DFT results

- monoclinic Y2HfC3 (space group C2/m): DFT-PBEsol cell volume per atom 14.5 Å³/atom
- hexagonal La3AgAl3Ge2 (space group P-62m): DFT-PBEsol cell volume per atom 22.5 Å³/atom
- tetragonal Ta6OsRu (space group P4/mmm): optB86b-vdW cell volume per atom 16.8 Å³/atom
- orthorhombic LaCu4Al (space group Cmmm): DFT-r2SCAN cell volume per atom 16.2 Å³/atom
- hexagonal Ti4ZnGeC2 (space group P-6m2): DFT-PBEsol cell volume per atom 13.2 Å³/atom
- trigonal Cd2ZnSSe2 (space group P3m1): DFT-r2SCAN cell volume per atom 25.6 Å³/atom
- TiTaNi2AlSi3 (space group Pmm2): DFT-PBEsol cell volume per atom 13.3 Å³/atom
- Pd4Sn (space group Fdd2): MACE-MPA-0 (machine-learned potential) cell volume per atom 16.5 Å³/atom